Calculated properties

Calculations on ZrVS4 (C2/m) with r²SCAN+rVV10 yield an Im ε_inter at ħω = 3 eV of 6.5 and an Im ε_inter at ħω = 5 eV of 6.6. Calculations on CuZn11Mo12O48 (P1) with r²SCAN+U yield an electron occupation of the 3d subshell per copper atom of 9.1, a centre of gravity of the occupied Cu 3d states with respect to the top of the valence band of -2.99 eV, an electron occupation of the 3d subshell per zinc atom of 9.9, a centre of gravity of the occupied Zn 3d states with respect to the top of the valence band of -3.82 eV, an electron occupation of the 4d subshell per molybdenum atom of 3.4 and a centre of gravity of the occupied Mo 4d states with respect to the top of the valence band of -3.76 eV. With DFT (r2SCAN), we obtain for tetragonal ZrTi2SnC (P4/mmm) an electron occupation of the 5p subshell per tin atom of 3.1, an occupied Sn 5p band center relative to the Fermi level of -3.26 eV, an electron occupation of the 2p subshell per carbon atom of 3.4 and an occupied C 2p band center relative to the Fermi level of -3.75 eV. With hybrid DFT (HSE06), we obtain for monoclinic NaLiNpS3 (P21/m) a computed smallest direct gap of 2.54 eV. With r²SCAN+U, we obtain for triclinic CuCr2O6 (P-1) a largest sphere-integrated spin magnetisation of 0.81 μB. Calculations on HfAl2Si (Cmcm) with DFT (r2SCAN) yield a V/N of 16.3 A^3/atom. With DFT (r2SCAN), we obtain for RbTe3O6F (R-3) a V/N of 17.4 A^3/atom. With r²SCAN+rVV10, we obtain for monoclinic PtP2S6 (C2) a m*e (∥ layers) of 0.90 m₀, a DOS effective mass md* of the conduction band of 1.9 m₀, an effective density of states at the conduction band edge at 300 K of 6.4e+19 cm^-3, an energy difference between the first and second conduction bands of 0.34 eV, an effective mass of holes of 1.7 m₀ and an in-plane mh* of 1.4 m₀.